Calculated properties

Al3Hf [I4/mmm], freestanding 0.94 nm thick membrane with (112) surface orientation, made, D022 structure, 4 atomic layers, 300 K, current along [11-1] by PBEsol + non-self-consistent spin-orbit coupling on rescaled r2SCAN geometries (remark: not checked against measurements) -> Sharvin conductance per width GSh/W at a Fermi-level offset of -0.2 eV 4.23 G₀/nm, Sharvin conductance per width GSh/W at a Fermi-level offset of -0.1 eV 5.54 G₀/nm, Sharvin conductance per width GSh/W at a Fermi-level offset of +0.1 eV 4.33 G₀/nm, Sharvin conductance per width GSh/W at a Fermi-level offset of +0.2 eV 4.07 G₀/nm
tantalum arsenide (TaAs) [I41md], freestanding 2.34 nm thick membrane with (001) surface orientation, made, 16 atomic layers, unlike faces with the top one Ta-terminated, 300 K, current along the less conductive in-plane <100> axis by PBEsol on rescaled r2SCAN geometries (remark: not checked against measurements; a lower magnetic state may have been missed; the relaxation wasn't fully converged) -> ballistic conductance per unit width 8.00 G₀/nm, Sharvin conductance per unit area 0.266 ×10¹⁵ S/m², conductance per unit cross section relative to bulk in the ballistic limit 6.56, electrical conductivity normalized to the bulk value for the same constant relaxation time 4.56, percentage of ballistic conductance carried by majority-spin electrons 54 %
tantalum nitride (TaN) [P-6m2], freestanding 1.3 nm thick membrane with (0001) surface orientation, made, 9 atomic layers, both faces Ta-terminated, with 6.7 N atoms/nm² adsorbed in an ordered layer on the top face, 300 K, current along [11-20] by PBEsol + non-self-consistent spin-orbit coupling on rescaled r2SCAN geometries (remark: not checked against measurements; a slightly lower magnetic state may exist) -> ballistic conductance per unit width 7.60 G₀/nm, Sharvin conductance per unit area 0.456 ×10¹⁵ S/m², conductance per unit cross section relative to bulk in the ballistic limit 24.0, electrical conductivity normalized to the bulk value for the same constant relaxation time 23.0
Al2Sc [Fd-3m], freestanding 0.69 nm thick membrane with (100) surface orientation, made, 7 atomic layers, both faces Al-terminated, 300 K, current along the more conductive in-plane <110> axis by PBEsol on rescaled r2SCAN geometries (remark: not checked against measurements; the relaxation wasn't fully converged; functionals differ widely on its moments) -> Sharvin conductance per width GSh/W at a Fermi-level offset of -0.2 eV 3.96 G₀/nm, Sharvin conductance per width GSh/W at a Fermi-level offset of -0.1 eV 3.18 G₀/nm, Sharvin conductance per width GSh/W at a Fermi-level offset of +0.1 eV 3.72 G₀/nm, Sharvin conductance per width GSh/W at a Fermi-level offset of +0.2 eV 2.39 G₀/nm
ScAl [Pm-3m], free-standing 2.87 nm thick (100) film, 17 atomic layers, both faces Al-terminated, 300 K, current along [010] by RPBE on rescaled r2SCAN geometries (remark: not checked against measurements) -> Sharvin conductance per width GSh/W at a Fermi-level offset of -0.2 eV 15.3 G₀/nm, Sharvin conductance per width GSh/W at a Fermi-level offset of -0.1 eV 14.8 G₀/nm, Sharvin conductance per width GSh/W at a Fermi-level offset of +0.1 eV 13.6 G₀/nm, Sharvin conductance per width GSh/W at a Fermi-level offset of +0.2 eV 14.4 G₀/nm
tantalum carbide (TaC) [Fm-3m], freestanding 1.34 nm thick membrane with (100) surface orientation, made, 6 atomic layers, 300 K, current along [011] by PBEsol + non-self-consistent spin-orbit coupling on rescaled r2SCAN geometries (remark: not checked against measurements) -> ballistic conductance per unit width 16.2 G₀/nm, Sharvin conductance per unit area 0.940 ×10¹⁵ S/m², conductance per unit cross section relative to bulk in the ballistic limit 0.870, electrical conductivity normalized to the bulk value for the same constant relaxation time 0.774
AlOs [Pm-3m], freestanding 2.97 nm thick membrane with (110) surface orientation, made, 14 atomic layers, 300 K, current along [001] by RPBE on rescaled r2SCAN geometries (remark: not checked against measurements) -> ballistic conductance per unit width 44.3 G₀/nm, Sharvin conductance per unit area 1.14 ×10¹⁵ S/m², conductance per unit cross section relative to bulk in the ballistic limit 0.929, electrical conductivity normalized to the bulk value for the same constant relaxation time 0.764
silver (Ag) [Fm-3m], freestanding 0.71 nm thick membrane with (111) surface orientation, made, 3 atomic layers, with 6.9 Cl atoms/nm² adsorbed in an ordered layer on the top face, 300 K, current along [10-1] by r²SCAN (remark: not checked against measurements; the adsorbed atoms are so close that they probably repel and overlap) -> ballistic conductance per unit width 5.75 G₀/nm, Sharvin conductance per unit area 0.626 ×10¹⁵ S/m², conductance per unit cross section relative to bulk in the ballistic limit 0.690, electrical conductivity normalized to the bulk value for the same constant relaxation time 0.455, G_bal/G_bal,clean along the same crystal direction 0.655
nickel monosilicide (NiSi) [Pnma], freestanding 1.11 nm thick membrane with (001) surface orientation, made, 16 atomic layers, both faces Si-terminated and cut 0.59 Å above the next Ni layer, with 5.9 Cl atoms/nm² adsorbed in an ordered layer on the top face, 300 K, current along [100] by RPBE on rescaled r2SCAN geometries (remark: not checked against measurements) -> Sharvin conductance per width GSh/W at a Fermi-level offset of -0.2 eV 5.55 G₀/nm, Sharvin conductance per width GSh/W at a Fermi-level offset of -0.1 eV 5.85 G₀/nm, Sharvin conductance per width GSh/W at a Fermi-level offset of +0.1 eV 6.54 G₀/nm, Sharvin conductance per width GSh/W at a Fermi-level offset of +0.2 eV 6.91 G₀/nm
tungsten (W) [Im-3m], freestanding 1.12 nm thick membrane with (110) surface orientation, made, 5 atomic layers, with 7 Cl atoms/nm² adsorbed in an ordered layer on the top face, 300 K, current along [001] by PBEsol on rescaled r2SCAN geometries (remark: not checked against measurements; the adsorbed atoms are so close that they probably repel and overlap) -> Sharvin conductance per width GSh/W at a Fermi-level offset of -0.2 eV 12.8 G₀/nm, Sharvin conductance per width GSh/W at a Fermi-level offset of -0.1 eV 12.1 G₀/nm, Sharvin conductance per width GSh/W at a Fermi-level offset of +0.1 eV 12.7 G₀/nm, Sharvin conductance per width GSh/W at a Fermi-level offset of +0.2 eV 14.3 G₀/nm
rhenium (Re) [P63/mmc], freestanding 2.9 nm thick membrane with (0001) surface orientation, made, 13 atomic layers, 300 K, current along [1-100] by PBEsol on rescaled r2SCAN geometries (remark: not checked against measurements; a lower magnetic state may have been missed) -> ballistic conductance per unit width 42.7 G₀/nm, Sharvin conductance per unit area 1.14 ×10¹⁵ S/m², conductance per unit cross section relative to bulk in the ballistic limit 0.990, electrical conductivity normalized to the bulk value for the same constant relaxation time 0.959
NbP [I41md], free-standing 0.66 nm thick (112) film, 6 atomic layers, unlike faces with the top one Nb-terminated, with 3.4 Cl atoms/nm² adsorbed in an ordered layer on the top face, 300 K, current along [11-1] by RPBE on rescaled r2SCAN geometries (remark: not checked against measurements; functionals differ widely on its moments) -> Sharvin conductance per width GSh/W at a Fermi-level offset of -0.2 eV 1.84 G₀/nm, Sharvin conductance per width GSh/W at a Fermi-level offset of -0.1 eV 1.84 G₀/nm, Sharvin conductance per width GSh/W at a Fermi-level offset of +0.1 eV 2.14 G₀/nm, Sharvin conductance per width GSh/W at a Fermi-level offset of +0.2 eV 1.99 G₀/nm
titanium disilicide (TiSi2) [Fddd], freestanding 1.24 nm thick membrane with (111) surface orientation, made, with a the shortest axis and c the longest, 20 atomic layers, both faces Si-terminated and cut 0.28 Å above the next Si layer, with 4.4 Cl atoms/nm² adsorbed in an ordered layer on the top face, 300 K, current along [10-1] by r²SCAN (remark: not checked against measurements) -> ballistic conductance per unit width 5.89 G₀/nm, Sharvin conductance per unit area 0.368 ×10¹⁵ S/m², conductance per unit cross section relative to bulk in the ballistic limit 0.632, electrical conductivity normalized to the bulk value for the same constant relaxation time 0.310
cobalt (Co) [P63/mmc], freestanding 0.79 nm thick membrane with (0001) surface orientation, made, 4 atomic layers, with 9.6 O atoms/nm² adsorbed in an ordered layer on the top face, 300 K, current along [11-20] by RPBE on rescaled PBEsol geometries (remark: not checked against measurements) -> Sharvin conductance per width GSh/W at a Fermi-level offset of -0.2 eV 8.76 G₀/nm, Sharvin conductance per width GSh/W at a Fermi-level offset of -0.1 eV 8.48 G₀/nm, Sharvin conductance per width GSh/W at a Fermi-level offset of +0.1 eV 8.83 G₀/nm, Sharvin conductance per width GSh/W at a Fermi-level offset of +0.2 eV 8.79 G₀/nm
ZrSi2 [Cmcm], free-standing 0.48 nm thick (110) film, 8 atomic layers, both faces Si-terminated and cut 0.37 Å above the next Si layer, 300 K, current along [1-10] by PBEsol on rescaled r2SCAN geometries (remark: not checked against measurements; partly reconstructed from the ideal cut) -> ballistic conductance per unit width 1.76 G₀/nm, Sharvin conductance per unit area 0.288 ×10¹⁵ S/m², conductance per unit cross section relative to bulk in the ballistic limit 1.19, electrical conductivity normalized to the bulk value for the same constant relaxation time 1.15
ditungsten nitride (W2N) [I41/amd], freestanding 1.18 nm thick membrane with (001) surface orientation, made, 18 atomic layers, both faces W-terminated and cut 0.14 Å above the next N layer, 300 K, current along the more conductive in-plane <100> axis by RPBE on rescaled r2SCAN geometries (remark: not checked against measurements) -> Sharvin conductance per width GSh/W at a Fermi-level offset of -0.2 eV 11.0 G₀/nm, Sharvin conductance per width GSh/W at a Fermi-level offset of -0.1 eV 12.6 G₀/nm, Sharvin conductance per width GSh/W at a Fermi-level offset of +0.1 eV 12.1 G₀/nm, Sharvin conductance per width GSh/W at a Fermi-level offset of +0.2 eV 11.7 G₀/nm
iridium monosilicide (IrSi) [Pnma], freestanding 1.88 nm thick membrane with (001) surface orientation, made, 24 atomic layers, both faces Si-terminated and cut 0.89 Å above the next Ir layer, 300 K, current along [100] by r²SCAN (remark: not checked against measurements) -> Sharvin conductance per width GSh/W at a Fermi-level offset of -0.2 eV 4.19 G₀/nm, Sharvin conductance per width GSh/W at a Fermi-level offset of -0.1 eV 4.38 G₀/nm, Sharvin conductance per width GSh/W at a Fermi-level offset of +0.1 eV 3.29 G₀/nm, Sharvin conductance per width GSh/W at a Fermi-level offset of +0.2 eV 3.32 G₀/nm
zirconium nitride (ZrN) [Fm-3m], freestanding 3.04 nm thick membrane with (111) surface orientation, made, 23 atomic layers, both faces Zr-terminated, 300 K, current along [1-21] by PBEsol on rescaled r2SCAN geometries (remark: not checked against measurements; functionals differ widely on its moments; another spin state competes) -> ballistic conductance per unit width 27.0 G₀/nm, Sharvin conductance per unit area 0.692 ×10¹⁵ S/m², conductance per unit cross section relative to bulk in the ballistic limit 0.601, electrical conductivity normalized to the bulk value for the same constant relaxation time 0.338, relative contribution of the higher-conductance spin channel to the ballistic conductance 50 %
Al3Ru2 [I4/mmm], freestanding 1.09 nm thick membrane with (110) surface orientation, made, 5 atomic layers, 300 K, current along [1-1-1] by PBEsol + non-self-consistent spin-orbit coupling on rescaled r2SCAN geometries (remark: not checked against measurements) -> ballistic conductance per unit width 5.19 G₀/nm, Sharvin conductance per unit area 0.370 ×10¹⁵ S/m², conductance per unit cross section relative to bulk in the ballistic limit 1.16, electrical conductivity normalized to the bulk value for the same constant relaxation time 0.789
RuAl [Pm-3m], free-standing 4.01 nm thick (110) film, 19 atomic layers, 300 K, current along [001] by RPBE on rescaled r2SCAN geometries (remark: not checked against measurements; a slightly lower magnetic state may exist) -> ballistic conductance per unit width 62.5 G₀/nm, Sharvin conductance per unit area 1.19 ×10¹⁵ S/m², conductance per unit cross section relative to bulk in the ballistic limit 0.962, electrical conductivity normalized to the bulk value for the same constant relaxation time 0.813
HfN [Fm-3m], free-standing 1.35 nm thick (100) film, 6 atomic layers, 300 K, current along [011] by RPBE on rescaled r2SCAN geometries (remark: not checked against measurements) -> Sharvin conductance per width GSh/W at a Fermi-level offset of -0.2 eV 15.9 G₀/nm, Sharvin conductance per width GSh/W at a Fermi-level offset of -0.1 eV 15.7 G₀/nm, Sharvin conductance per width GSh/W at a Fermi-level offset of +0.1 eV 16.0 G₀/nm, Sharvin conductance per width GSh/W at a Fermi-level offset of +0.2 eV 16.4 G₀/nm
niobium arsenide (NbAs) [I41md], freestanding 1.13 nm thick membrane with (112) surface orientation, made, 10 atomic layers, unlike faces with the top one Nb-terminated, with 3.2 N atoms/nm² adsorbed in an ordered layer on the top face, 300 K, current along [1-10] by r²SCAN (remark: not checked against measurements; magnetic here, unlike the bulk, perhaps spuriously; functionals differ widely on its moments; very sensitive to the Fermi level) -> ballistic conductance per unit width 1.33 G₀/nm, Sharvin conductance per unit area 0.0911 ×10¹⁵ S/m², conductance per unit cross section relative to bulk in the ballistic limit 1.62, electrical conductivity normalized to the bulk value for the same constant relaxation time 0.510, percentage of ballistic conductance carried by majority-spin electrons 86 %, G_bal/G_bal,clean along the same crystal direction 1.87
diplatinum silicide (Pt2Si) [I4/mmm], freestanding 0.61 nm thick membrane with (112) surface orientation, made, 3 atomic layers, 300 K, current along [11-1] by PBEsol + non-self-consistent spin-orbit coupling on rescaled r2SCAN geometries (remark: not checked against measurements) -> ballistic conductance per unit width 5.09 G₀/nm, Sharvin conductance per unit area 0.648 ×10¹⁵ S/m², conductance per unit cross section relative to bulk in the ballistic limit 0.856, electrical conductivity normalized to the bulk value for the same constant relaxation time 0.787
platinum dialuminide (PtAl2) [Fm-3m], freestanding 2.29 nm thick membrane with (110) surface orientation, made, 11 atomic layers, 300 K, current along [1-10] by PBEsol on rescaled r2SCAN geometries (remark: not checked against measurements) -> ballistic conductance per unit width 20.8 G₀/nm, Sharvin conductance per unit area 0.702 ×10¹⁵ S/m², conductance per unit cross section relative to bulk in the ballistic limit 0.789, electrical conductivity normalized to the bulk value for the same constant relaxation time 0.613